Computed values

Compound; Symmetry; Case; Functional; Remark; Result; experiment
Ta7Mo; R-3m, No. 166; -; PET-OMat-S (machine-learned potential); without LO-TO splitting; highest zone-center phonon frequency 182 cm-1; -
Al2O3 (aluminium oxide); P63/mmc, No. 194; (10-10) slab, 5.2 Å slab; sX-LDA; -; calculated smallest direct gap 4.520 eV; bulk Al2O3 (α, R-3c): band gap 8.8 eV (direct)
NaAgGaBO4; I-4; -; MACE-MPA-0 (machine-learned potential); -; "shear modulus (Hill average) 44.88 GPa; Young's modulus (Hill average) 118.3 GPa; elastic constant C11 187.2 GPa; elastic constant C12 76.57 GPa; elastic constant C13 88.34 GPa; elastic constant C33 118.3 GPa"; -
AgAlTe2 (silver aluminium telluride); I-42d, No. 122; platinum substitutional on silver, site fraction 1/8; LDA; doubtful: the moment doesn't fit the electron count, so bands are partly filled on this k-mesh; "net spin moment of the cell 0.682 μB; largest spin moment on one atom 0.231 μB"; -